Task: estimate the hybrid DFT (HSE06) result for the O interstitial at the SiO$_2$/Si$_{0.75}$Ge$_{0.25}$(110) interface (Si$_{0.75}$Ge$_{0.25}$ strained to Si) (d = 0.3 Å from interface 1 into Si$_{0.75}$Ge$_{0.25}$, q = 0: 2 Si neighbours, q = -2: 2 Si neighbours) (remark: one site in one model; one charge is only metastable; its rebonding leaves an atom further out short of a bond; this method missed its lab check).
Answer: E(0/-1) − E$_V$, with E$_V$ of Si$_{0.75}$Ge$_{0.25}$ 3.96 eV, conduction band minimum of Si$_{0.75}$Ge$_{0.25}$ minus the (0/-1) charge transition level -3.06 eV, defect level (0/-1) above E$_V$ of a-SiO$_2$ 7.77 eV, trap depth below the conduction band of amorphous SiO$_2$, 0/-1 transition -0.29 eV, E(-1/-2) − E$_V$, with E$_V$ of Si$_{0.75}$Ge$_{0.25}$ 0.92 eV and conduction band minimum of Si$_{0.75}$Ge$_{0.25}$ minus the (-1/-2) charge transition level -0.02 eV

Task: estimate the DFT (r2SCAN) result for B on Si's site with added H near the interface of pseudomorphic Si0.75Ge0.25 on Si(001) (3.4 angstroms inside the silicon from interface 1) (remark: one site in one model; a metastable level in HSE06; the passivant doesn't stay bonded at the defect; the same calculation in HSE06 missed its lab check).
Answer: E(-1/-2) − E$_V$, with E$_V$ of Si$_{0.75}$Ge$_{0.25}$ 0.27 eV

Q: What does HISS give for Ti on Si's site near the interface of HfO2/SiO2 on Si0.75Ge0.25(001) strained to Si (3.2 Å into the Si0.75Ge0.25 from interface 1, the upper (001) face of Si0.75Ge0.25 against SiO2) (remark: one site in one model)?
A: The E(0/-1) − E$_V$, with E$_V$ of Si$_{0.75}$Ge$_{0.25}$ is 0.50 eV.